DFT (LDA) gives the (010) surface of Sr2CdTeO6 (C2/m) (11.5 Å film) an E_vac − E_VBM of 6.41 eV.
TASK gives a (0 1 0)-oriented surface of CsHgBrI₂ (P2₁/m) (10.1 Å film) an E_vac − E_VBM of 6.33 eV.